[r²SCAN ΔSCF on HSE06 geometries] SiO₂ on the (0001) and (000-1) surfaces of 4H-SiC, Si atom (bonded to 3 O at 1.58 to 1.59 Å and 1 F at 1.69 Å; bonded to the added F; 2.6 Å into the amorphous SiO2 from the interface at the Si face (0001) of 4H-SiC) at an O vacancy with added F (charge +1; 0.9 Å into the amorphous SiO2 from the interface at the Si face (0001) of 4H-SiC) in a stack (remark: atoms' shifts narrowly missed their lab check; one small model of the interface; the frozen core made Si's shifts 12% too large in test molecules): Si 2p core-level shift relative to the same atom in the defect-free structure = 1.80 eV
[PBEsol ΔSCF on r²SCAN geometries] 4H-CSi, B–S complex (B_Si–S_C), 4H polytype, charge +1, on the Si site with 4 C at 1.88 to 1.89 Å and the C site with 4 Si at 1.88 to 1.90 Å, atom: Si with 3 C at 1.84 Å and 1 S at 2.18 Å, 2.2 Å from the defect (remark: such values missed their lab check; the frozen core may make Si's shifts 10 to 20% too large): ΔEB(Si 2p) relative to the same site in the perfect lattice = 0.87 eV, ΔEB(Si 2p) relative to the perfect-crystal Si site average = 0.85 eV
[HSE06 ΔSCF] HfO2/SiO2 on Si0.75Ge0.25(001) strained to Si, Si atom (bonded to 3 Si at 2.35 to 2.41 Å; 2.2 Å from the defect's centre; 7.3 Å into the Si0.75Ge0.25 from the Si0.75Ge0.25/SiO2 interface at the channel's lower face) at a Si vacancy (charge -1; spin moment 1 μB; 7.3 Å into the Si0.75Ge0.25 from the Si0.75Ge0.25/SiO2 interface at the channel's upper face) in a stack (remark: atoms' shifts narrowly missed their lab check; one small model of the interface; the alloy is an ordered stand-in; the mean of any spin-split line; includes a move of the unpaired electrons, which photoemission may not show; the frozen core made Si's shifts 12% too large in test molecules): Si 2p binding energy shift referenced to the average in the interior of defect-free Si₀.₇₅Ge₀.₂₅ = -0.85 eV
[HSE06 ΔSCF] SiO₂-covered Si(001), Si atom (bonded to 3 Si at 2.35 to 2.45 Å; 0.0 Å from the defect's centre; 0.5 Å into the Si from the interface) at a Si dangling bond (backed by three Si) (charge -1; 0.5 Å into the Si from the interface) in a stack (remark: atoms' shifts narrowly missed their lab check; one small model of the interface; the frozen core made Si's shifts 12% too large in test molecules): Si 2p core-level shift relative to the same atom in the defect-free structure = -1.52 eV
[r²SCAN ΔSCF on HSE06 geometries] a-HfO₂/a-SiO₂ stack, Si atom (bonded to 4 O at 1.59 to 1.72 Å; 3.8 Å from the defect's centre; 1.7 Å into the amorphous SiO2 from the interface) at an O vacancy with added H (charge +3; 0.9 Å into the amorphous HfO2 from the interface) in a stack (remark: atoms' shifts narrowly missed their lab check; one small model of the interface; includes a wider rearrangement of the stack; atoms move off their sites; the passivant doesn't stay bonded at the defect; the frozen core made Si's shifts 12% too large in test molecules): Si 2p XPS peak shift toward higher binding energy from the average position inside the amorphous SiO₂ before the defect is introduced = 1.39 eV
[PBEsol ΔSCF on HSE06 geometries] Si₄O₅N₂-covered Si(001), Si atom (bonded to 1 H at 1.50 Å and 3 Si at 2.32 to 2.36 Å; 4.6 Å from the defect's centre; 0.9 Å into the Si from the interface) at interstitial H (charge +1; 1.3 Å into the Si from the interface) in a stack (remark: atoms' shifts narrowly missed their lab check; one small model of the interface; the frozen core made Si's shifts 12% too large in test molecules): Si 2p core-level shift relative to the same atom in the defect-free structure = 0.25 eV, ΔEB^initial(Si 2p) vs. the same atom without the defect = 0.27 eV, core-hole screening contribution to the Si 2p shift with respect to the same atom in the absence of the defect = -0.02 eV
[r²SCAN ΔSCF on HSE06 geometries] SiO2 on Si3N4, Si atom (bonded to 4 N at 1.69 to 2.03 Å; 2.9 Å from the defect's centre; 5.2 Å into the amorphous Si3N4 from the other interface) at an N vacancy (charge +1; 5.8 Å into the amorphous Si3N4 from the interface) in a stack (remark: atoms' shifts narrowly missed their lab check; one small model of the interface; atoms move off their sites; a lower structure may be missing; the frozen core made Si's shifts 12% too large in test molecules): Si 2p XPS peak shift toward higher binding energy from the average position inside the amorphous Si₃N₄ before the defect is introduced = 1.13 eV
[HSE06 ΔSCF] HfO2/SiO2 on Si(001), Si atom (bonded to 1 P at 2.31 Å and 3 Si at 2.35 to 2.37 Å; bonded to the added P; 1.8 Å into the Si from the Si/SiO2 interface at the channel's lower face) at a Si dangling bond (backed by two Si and one O) with P in place of the Si (charge 0; 0.4 Å into the Si from the Si/SiO2 interface at the channel's lower face) in a stack (remark: atoms' shifts narrowly missed their lab check; one small model of the interface; the frozen core made Si's shifts 12% too large in test molecules): Si 2p core-level shift relative to the same atom in the defect-free structure = 0.28 eV
[r²SCAN ΔSCF on HSE06 geometries] HfO₂-covered Si(001), Si atom (bonded to 1 B at 2.04 Å and 3 Si at 2.35 to 2.37 Å; bonded to the added B; 1.8 Å into the Si from the interface) at a Si dangling bond (backed by two Si and one O) with B in place of the Si (charge 0; 1.1 Å into the Si from the interface) in a stack (remark: atoms' shifts narrowly missed their lab check; one small model of the interface; the frozen core made Si's shifts 12% too large in test molecules): Si 2p core-level shift relative to the mean binding energy inside defect-free Si = -0.45 eV
[r²SCAN ΔSCF on HSE06 geometries] amorphous SiO2 on amorphous InGaZnO4 (model 2), Si atom (bonded to 3 O at 1.61 to 1.62 Å and 1 N at 1.69 Å; bonded to the added N; 5.2 Å into the amorphous SiO2 from the other interface) at an O vacancy with added NH (charge 0; 6.3 Å into the amorphous SiO2 from the interface) in a stack (remark: atoms' shifts narrowly missed their lab check; one small model of the interface; the frozen core made Si's shifts 12% too large in test molecules): Si 2p core-level shift relative to the same atom in the defect-free structure = -0.42 eV
[HSE06 ΔSCF] a-Hf₀.₅Zr₀.₅O₂/a-SiO₂ stack, Si atom (bonded to 4 O at 1.59 to 1.71 Å; 2.1 Å from the defect's centre; 1.7 Å into the amorphous SiO2 from the interface) at an O vacancy (charge +2; 0.3 Å into the amorphous Hf0.5Zr0.5O2 from the interface) in a stack (remark: atoms' shifts narrowly missed their lab check; one small model of the interface; includes a wider rearrangement of the stack; atoms move off their sites; the frozen core made Si's shifts 12% too large in test molecules): Si 2p XPS peak shift toward higher binding energy from the average position inside the amorphous SiO₂ before the defect is introduced = 1.49 eV
[HSE06 ΔSCF] SiO2 on Si0.75Ge0.25(001) strained to Si, Si atom (bonded to 3 Si at 2.35 to 2.54 Å; 2.1 Å from the defect's centre; 6.2 Å into the Si0.75Ge0.25 from the interface) at a Ge vacancy (charge 0; 7.7 Å into the Si0.75Ge0.25 from the interface) in a stack (remark: atoms' shifts narrowly missed their lab check; one small model of the interface; the alloy is an ordered stand-in; the frozen core made Si's shifts 12% too large in test molecules): Si 2p binding energy shift referenced to the average in the interior of defect-free Si₀.₇₅Ge₀.₂₅ = 0.01 eV